Within SevenNet-l3i5 (machine-learned potential), a neutral O vacancy (V_O) (site 4 of 6) in tetragonal Ba2SrTi3O9 (P4mm) (30-atom cell, from the pure elements) is found to have an E_f of 4.9 eV.
A neutral As-on-Ga antisite in CuPt-ordered InGaAs2 (R3m) (28-atom cell, from the pure elements) was studied in DFT (r2SCAN) (remark: doubtful), where its E_f equals 1.9 eV.
Within DFT (r2SCAN), a neutral O vacancy (next to 2 Cd, 1 Mg and 1 Zn) in MgCdZnO3 (Cm) (36-atom cell, from the pure elements) is found to have an E_f of 3.3 eV.
Within SevenNet-l3i5 (machine-learned potential), a neutral Li interstitial in Ge3Si3N8 (P-6) (28-atom cell, from the pure elements) is found to have an E_f of -0.6 eV.